DFT results

With DFT-PBE, we obtain for cubic AuBe (P213, #198) a magnetic moment of 0.00 μB per atom.